First-principles data

ωB97M-V/SMD//B3LYP-D4 run on second transition state in the aqueous cleavage of the Si-F bond of Si(SiH3)3-F (a cluster model of silicon after a halogen's etch) by water, 6 further explicit waters, in pure water, associative path; at this point: Si-F breaks and H transfer finished: Wiberg bond order (WBO) of the silicon–fluorine bond to the leaving group = 0.30, net atomic charge of the silicon centre from intrinsic atomic orbitals = 0.67 e, charge of the departing F atom in the intrinsic atomic orbital basis = -0.63 e
ωB97M-V/SMD//B3LYP-D4 run on the first transition state in the aqueous cleavage of the Si-F bond of Si(SiH3)3-F (a cluster model of silicon after a halogen's etch) by water, 3 further explicit waters, in pure water, associative path; at this point: Si-O forms and 2 H transfers finished: Wiberg bond order (WBO) of the silicon–fluorine bond to the leaving group = 0.36, net atomic charge of the silicon centre from intrinsic atomic orbitals = 0.59 e, charge of the departing F atom in the intrinsic atomic orbital basis = -0.69 e, Si-O WBO (bond being formed) = 0.45
ωB97M-V/SMD//B3LYP-D4 run on the first transition state in the aqueous cleavage of the Si-F bond of Si(OH)F2-F by water, 3 further explicit waters, in pure water, associative path; at this point: Si-O forms finished: Wiberg bond order (WBO) of the silicon–fluorine bond to the leaving group = 0.64, net atomic charge of the silicon centre from intrinsic atomic orbitals = 2.08 e, charge of the departing F atom in the intrinsic atomic orbital basis = -0.58 e, Si-O WBO (bond being formed) = 0.14
ωB97M-V/SMD//B3LYP-D4 run on intermediate in the aqueous cleavage of the Si-F bond of Si(SiH3)3-F (a cluster model of silicon after a halogen's etch) by OH⁻, 4 further explicit waters, etchant at 1 mol/L, associative path; at this point: adduct finished: Wiberg bond order (WBO) of the silicon–fluorine bond to the leaving group = 0.34, net atomic charge of the silicon centre from intrinsic atomic orbitals = 0.78 e, charge of the departing F atom in the intrinsic atomic orbital basis = -0.65 e, Si–O Wiberg index for the newly created bond = 0.68
ωB97M-V/SMD//B3LYP-D4 run on the first transition state in the aqueous cleavage of the Si-F bond of Si(OH)3-F by HO2⁻ (keeping its O-O bond), 3 further explicit waters, etchant at 1 mol/L, associative path; at this point: Si-O forms finished: Wiberg bond order (WBO) of the silicon–fluorine bond to the leaving group = 0.55, net atomic charge of the silicon centre from intrinsic atomic orbitals = 1.94 e, charge of the departing F atom in the intrinsic atomic orbital basis = -0.63 e, Si-O WBO (bond being formed) = 0.19
ωB97M-V/SMD//B3LYP-D4 run on first transition state in the aqueous cleavage of the Si-F bond of Si(OH)3-F by water (helped by H3PO4), 3 further explicit waters, etchant at 1 mol/L, associative path; at this point: Si-O forms finished: Wiberg bond order (WBO) of the silicon–fluorine bond to the leaving group = 0.57, net atomic charge of the silicon centre from intrinsic atomic orbitals = 1.96 e, charge of the departing F atom in the intrinsic atomic orbital basis = -0.62 e, Si-O WBO (bond being formed) = 0.21
ωB97M-V/SMD//B3LYP-D4 run on the second transition state in the aqueous cleavage of the Si-F bond of SiH2(SiH3)-F (a cluster model of silicon after a halogen's etch) by water, 3 further explicit waters, in pure water, associative path; at this point: 2 H transfers finished: Wiberg bond order (WBO) of the silicon–fluorine bond to the leaving group = 0.35, net atomic charge of the silicon centre from intrinsic atomic orbitals = 0.91 e, charge of the departing F atom in the intrinsic atomic orbital basis = -0.67 e
ωB97M-V/SMD//B3LYP-D4 run on first intermediate in the aqueous cleavage of the Si-F bond of SiF3-F by H3PO4, 3 further explicit waters, etchant at 1 mol/L, associative path; at this point: adduct finished: Wiberg bond order (WBO) of the silicon–fluorine bond to the leaving group = 0.53, net atomic charge of the silicon centre from intrinsic atomic orbitals = 2.07 e, charge of the departing F atom in the intrinsic atomic orbital basis = -0.63 e, Si–O Wiberg index for the newly created bond = 0.61
ωB97M-V/SMD//B3LYP-D4 run on the second intermediate in the aqueous cleavage of the Si-F bond of Si(OSiH3)3-F (a cluster model of fluorinated SiO2) by water (helped by NH4⁺), 3 further explicit waters, etchant at 1 mol/L, associative path; at this point: adduct finished: Wiberg bond order (WBO) of the silicon–fluorine bond to the leaving group = 0.47, net atomic charge of the silicon centre from intrinsic atomic orbitals = 1.90 e, charge of the departing F atom in the intrinsic atomic orbital basis = -0.63 e
ωB97M-V/SMD//B3LYP-D4 run on first transition state in the aqueous cleavage of the Si-F bond of Si(OH)3-F by water (helped by F⁻), 3 further explicit waters, etchant at 1 mol/L, associative path; at this point: Si-O forms finished: Wiberg bond order (WBO) of the silicon–fluorine bond to the leaving group = 0.54, net atomic charge of the silicon centre from intrinsic atomic orbitals = 1.94 e, charge of the departing F atom in the intrinsic atomic orbital basis = -0.64 e, Si-O WBO (bond being formed) = 0.25
ωB97M-V/SMD//B3LYP-D4 run on first transition state in the aqueous cleavage of the Si-F bond of Si(SiH3)3-F (a cluster model of silicon after a halogen's etch) by water (helped by F⁻), 3 further explicit waters, etchant at 1 mol/L, associative path; at this point: Si-O forms and 2 H transfers finished: Wiberg bond order (WBO) of the silicon–fluorine bond to the leaving group = 0.34, net atomic charge of the silicon centre from intrinsic atomic orbitals = 0.60 e, charge of the departing F atom in the intrinsic atomic orbital basis = -0.70 e, Si-O WBO (bond being formed) = 0.47
ωB97M-V/SMD//B3LYP-D4 run on second intermediate in the aqueous cleavage of the Si-F bond of Si(OH)F2-F by acid hydrolysis with H3O⁺, 3 further explicit waters, etchant at 1 mol/L, associative path; at this point: adduct finished: Wiberg bond order (WBO) of the silicon–fluorine bond to the leaving group = 0.52, net atomic charge of the silicon centre from intrinsic atomic orbitals = 2.03 e, charge of the departing F atom in the intrinsic atomic orbital basis = -0.65 e